Q: What does PBE+U give for ZnMn4O5 (space group I-4)?
A: The ΔHf is -1.94 eV per atom.

Q: What does DFT (r2SCAN) give for RbCrMo2O8 (space group P-3) (remark: the magnetic order is undecided)?
A: The magnetic moment per atom is 0.00 Bohr magnetons per atom.

Task: estimate the r2SCAN+rVV10 result for ordered ZrI0.5Br1.5 (space group Pm).
Answer: ρ_calc 5.61 g cm⁻³, signed distance to the hull of all other phases (positive above) 36 meV per atom and cohesive energy 4.34 eV per atom

Q: What does DFT (PBEsol) give for Y3Ni7Be2 (space group R-3m)?
A: The ΔHf is -0.47 eV per atom.

Task: estimate the PBEsol+U result for Li5V3O8 (space group C2/c) (remark: without LO-TO splitting).
Answer: maximum zone-center phonon frequency (no LO-TO splitting) 696 1/cm

Task: estimate the DFT (r2SCAN) result for Nb2Os (space group I4/mmm).
Answer: shear modulus of elasticity 88.4 GPa and E-modulus 237 GPa

Q: What does DFT (r2SCAN) give for Co3S4 (space group Fd-3m)?
A: The highest magnetic moment on any atom is 2.00 μ_B, the Js is 0.00 T and the energy advantage of parallel spin alignment over the best alternative arrangement is -128 meV per magnetic atom.

Q: What does DFT (PBE) give for La5Bi3Br (space group P6_3/mcm)?
A: The ρ_calc is 8.09 g cm⁻³, the signed distance to the hull of all other phases (positive above) is -51 meV per atom, the cohesive energy is 4.44 eV per atom and the density of states at the Fermi energy is 0.68 per eV per atom.

Q: What does DFT (r2SCAN) give for InIrS3 (space group Pna2_1)?
A: The magnetic moment per atom is 0.00 Bohr magnetons per atom.

As measured, TlMnF4 (phase not stated) has an ordered moment of 3.13 μB (for Mn, 1.34 K, neutron powder diffraction).
Task: estimate the r2SCAN+U+rVV10 result for TlMnF4 (space group P-1) (remark: the magnetic order is undecided).
Answer: highest magnetic moment on any atom 3.26 μ_B, Js 0.00 T and energy advantage of parallel spin alignment over the best alternative arrangement 0.0 meV per magnetic atom

Task: estimate the r2SCAN+U+rVV10 result for Mn2CrI6 (space group Pnnm).
Answer: magnetic moment per atom 0.00 Bohr magnetons per atom

Q: What does DFT (r2SCAN) give for K4Cu4AlF15 (space group P21/m)?
A: The magnetic moment per atom is 0.00 Bohr magnetons per atom.